ZnB4O7 [Cmcm]; a learned potential, quasi-harmonic to first order, on a structure that the potential relaxed and DFT didn't; axial thermal expansivity (1/c)(dc/dT) at room temperature from an ML potential: 3.6 ×10⁻⁶ K⁻¹
chalcopyrite-type zinc germanium diphosphide; a learned potential, quasi-harmonic to first order, on a structure that the potential relaxed and DFT didn't; axial thermal expansivity (1/c)(dc/dT) at room temperature from an ML potential: 4.1 ×10⁻⁶ K⁻¹ [experiment: linear thermal expansion coefficient = 5 10⁻⁶/K (tetragonal, single crystal, along c)]
ScAu2Al [Fm-3m, #225]; a learned potential, quasi-harmonic to first order, on a structure that the potential relaxed and DFT didn't; axial thermal expansivity (1/c)(dc/dT) at room temperature from an ML potential: 15.8 ×10⁻⁶ K⁻¹
zinc monoselenide; a learned potential, quasi-harmonic to first order, on a structure that the potential relaxed and DFT didn't; axial thermal expansivity (1/c)(dc/dT) at room temperature from an ML potential: 6.8 ×10⁻⁶ K⁻¹ [experiment: linear thermal expansion coefficient = 7.6 10⁻⁶/K (zincblende)]
Ti3IrO [Cmcm, #63]; a learned potential, quasi-harmonic to first order, on a structure that the potential relaxed and DFT didn't; axial thermal expansivity (1/c)(dc/dT) at room temperature from an ML potential: 8.0 ×10⁻⁶ K⁻¹